Calculated properties

Co1 O6 Sr2 Tc1(100) slab in I4/m, No. 87, 10.9 Å film by DFT-PBEsol (remark: not the ground state) => net magnetic moment μ 0.20 μB per atom
Al4 As1 In1 P4 in Imm2, No. 44, neutral aluminum monovacancy (site 2 of 4), 30-atom cell, from the pure elements by r2SCAN+D3(BJ) => ΔEf 4.91 eV
Ti5GeSb2 in C2/c, Si substituting for Ge, 1 in 4 by DFT-HSE06 => substitutional energy -0.34 eV
ordered AlAs0.6Sb0.4 in Cm, No. 8, substitutional tin impurity at the antimony site, 1 in 6 by r2SCAN50 => theoretical HOMO-LUMO energy gap ΔEHL 0.000 eV
Ca2 S4 Si1 in Fddd, No. 70 by r2SCAN+D3(BJ)-ATM => cell volume per atom 23.8 Å³/atom
Ca1 Cl2 O2 Pb2, sheet by DFT-PBEsol => E_vac − E_VBM 6.10 eV
W4ReS9Te in Cm by rVV10 => cell volume per atom 19.5 Å³/atom
Ag4 Cu1 Pd5 in Amm2, No. 38 by DFT-r2SCAN => average distance from Pd to its 12 nearest neighbors 2.795 Å
HfZr3VN5 in I4mm, neutral N vacancy (next to 4 V and 2 Zr), 50-atom cell by DFT-r2SCAN (remark: not the ground state) => density of electronic states g(E) within roughly 0.4 eV on either side of the Fermi level 0.318 states/eV per atom, spin polarization near the Fermi level 1.43 %, net spin magnetisation per cell 9.547 μ_B, largest local spin magnetic moment μ_spin 1.969 μ_B
Au3 Ge2(010) slab in P-1, No. 2, 21.0 Å film by DFT (LDA) => WF 4.68 eV
In1 Mg1 N3 Si1 in Cc, No. 9, substitutional germanium impurity at the silicon site, 1 in 8 by PET-OMat-S (machine-learned potential) => substitutional energy 2.41 eV
Ba4 O3 S1 in Cmce, No. 64 by DFT-PBEsol => cell volume per atom 23.0 Å³/atom